First-principles data

| Formula | System | Method | Remark | Initial-state W 4f binding-energy shift caused by the defect (one atom 3.4 Å from the defect's centre) [eV] | Initial-state W 4f binding-energy shift caused by the defect (one atom 3.5 Å from the defect's centre) [eV] | Initial-state O 1s binding-energy shift caused by the defect (one atom 3.7 Å from the defect's centre) [eV] |
|---|---|---|---|---|---|---|
| orthorhombic Hf0.5Zr0.5O2 film between (001)-oriented tungsten electrodes, with 6.0 extra oxygen atoms per square nanometer | F on O's site (2.4 Å into the orthorhombic Hf0.5Zr0.5O2 from the electrode's outer plane that the polarization points towards; nearest its centre are F at 0.0 Å, Zr at 2.1 Å and Zr at 2.1 Å) in a stack | PBEsol on r²SCAN geometries | atoms' shifts narrowly missed their lab check; one small model of the interface; the stack has a lower, rebuilt form | -0.11 | 0.01 | 0.06 |